Simulation summary

t-ZrO2:Cd (P42/nmc) with 9.38% Cd on the cation sublattice and 4.69% charge-compensating V_O on the O sublattice, stress-free, one quasi-random Zr29Cd3O61 cell by DFT (r2SCAN) (remark: the same calculation in r2SCAN+rVV10 missed its lab check; the polar phase is strongly distorted; the tetragonal cell is distorted, and is tetragonal only on average) → energy relative to the polar Pca21 phase -53.5 meV per formula unit
B2Zr (space group P6/mmm), glide on (01-11) with slip vector 1/3[2-1-10], between atomic planes 1.45 Å apart by LDA on r2SCAN geometries (remark: not checked against measurements) → unstable stacking fault energy (relaxed only along the normal) 4441 mJ/m²